When a sheet of SnSe2 is calculated with DFT (PBEsol), the ionization potential (IP) is 5.98 eV.
When an isolated sheet of germanium selenide (isotropic in-plane strain of +3%) is calculated with DFT (PBE), the ionization potential (IP) is 5.25 eV.
When an isolated sheet of yttrium(III) selenide is calculated with HSE06@PBE, the ionization potential (IP) is 7.21 eV.
When an isolated sheet of ClPZn<sub>2</sub> (fixed Zn<sub>2</sub>PBr cell) is calculated with PW91+SOC (remark: doubtful), the ionization potential (IP) is 4.23 eV.
We ran DFT (PBEsol) on a sheet of WMoS2Se2 (-0.8% biaxial strain in its plane) and found that its ionization potential (IP) is 5.48 eV.
When a sheet of In2TeSe (+1% biaxial strain in its plane) is calculated with r2SCAN meta-GGA, the ionization potential (IP) is 5.44 eV.
We ran HSE06 hybrid DFT on a sheet of PtAsF (+3% uniaxial strain in its plane, at right angles to a shortest lattice vector) (remark: doubtful) and found that its ionization potential (IP) is 6.75 eV.
When an isolated sheet of indium monosulfide (isotropic in-plane strain of -1.5%) is calculated with PBE0@PBE, the ionization potential (IP) is 7.39 eV.
We ran HSE06 hybrid DFT on an isolated sheet of boron nitride (isotropic in-plane strain of +2%) and found that its ionization potential (IP) is 6.71 eV.
When an isolated sheet of CeOS is calculated with DFT (PBEsol) (remark: doubtful: the smearing may have much effect on the result), the ionization potential (IP) is 6.10 eV.
We ran PBE+U on a nanosheet of As2Br2HfTi (remark: doubtful) and found that its ionization potential (IP) is 5.03 eV.
We ran DFT (PBE) on an isolated sheet of germanium monosulfide and found that its ionization potential (IP) is 5.12 eV.
We ran DFT (PBEsol) on an isolated sheet of magnesium alanate (isotropic in-plane strain of +1%) and found that its ionization potential (IP) is 7.71 eV.
When an isolated sheet of silver bromide (fixed AgI cell) is calculated with DFT (PBEsol), the ionization potential (IP) is 6.29 eV.
We ran DFT (PBE) on an isolated sheet of ordered W<sub>0.5</sub>Mo<sub>0.5</sub>Te<sub>2</sub> and found that its ionization potential (IP) is 4.79 eV.
When an isolated sheet of SSeSn is calculated with HSE06 hybrid DFT (remark: doubtful), the ionization potential (IP) is 6.83 eV.